LaYH6O6 (P-6, No. 174); SevenNet-0 (machine-learned potential) (remark: doubtful: the cell is unstable against strain in DFT); bulk modulus 63 GPa
SbAsTa2O8 (P1, No. 1); MACE-MPA-0 (machine-learned potential); bulk modulus 77 GPa
Sn4As3P (Pm-3m, No. 221); PBEsol; bulk modulus 76 GPa
Cu4I3Br (P-43m, No. 215); PET-MAD-S 1.6 (machine-learned potential); bulk modulus 47 GPa
MgHfAs2 (I-42d, No. 122); SevenNet-l3i5 (machine-learned potential); bulk modulus 55 GPa
Mn2NiAg (P4/mmm, No. 123); MACE-MPA-0 (machine-learned potential); bulk modulus 114 GPa
ScGa3O6 (R3, No. 146); PBE; bulk modulus 186 GPa
InGaN2 (Cm, No. 8); PET-OMAD-S (machine-learned potential); bulk modulus 151 GPa
Al3GaSbAs3 (R3m); GFN1-xTB (tight binding); bulk modulus 50 GPa
Sn4S5TeSe2 (Cm, No. 8); SevenNet-l3i5 (machine-learned potential); bulk modulus 30 GPa
Ba4Zr2SnPbO12 (I4/mmm, No. 139); SevenNet-0 (machine-learned potential); bulk modulus 132 GPa
rock-salt InSe (Fm-3m, No. 225); LDA; bulk modulus 66 GPa; vs expt.: bulk modulus = 51.2 GPa (rock-salt, high-pressure phase, equation of state extrapolated to zero pressure, powder XRD)